bilayer of ZrSSe (S-Zr-Se from the bottom) sliding from AbC AcB to AbC BaC stacking, stacking sequence read from the bottom up, capital letters denote anions
functional: r2SCAN+rVV10
lattice constant (fixed at the monolayer value): 3.733 Å

reaction Si3H8* → SiH3SiH2* + SiH3* on Ru/Si-terminated CsCl-type RuSi(110) precovered with 6.2 CO per nm², simulation cell of 0.97 nm² in the surface plane
functional: rev-vdW-DF2
remark: this method missed its lab check on clean surfaces' barriers; the barrier may be too high, as the path starts above the reactants' lowest state; the saddle has no imaginary mode on a rigid slab; the surface itself rearranges; the clean surface was searched harder than the layer
transition-state energy relative to that on the clean surface, both referenced to the gas phase: 2.52 eV

gas-phase ion-pair formation e⁻ + PdF(acac) → Pd(acac)⁺ + F⁻ + e⁻, acac: acetylacetonato
functional: B2GP-PLYP-D3(BJ)//ωB97X-D3(BJ)
remark: not checked against measurements
thermochemical reaction threshold ΔE(0 K): 7.60 eV

Ta(110) + 13.0 O/nm² (adsorbed on the bare surface), removal of one surface atom as TaO2(g), lateral cell area of 0.92 nm²
functional: r2SCAN+rVV10
remark: not checked against measurements; an upper bound
minimum removal energy over the sites sampled, any ligands coming from the surface: 8.36 eV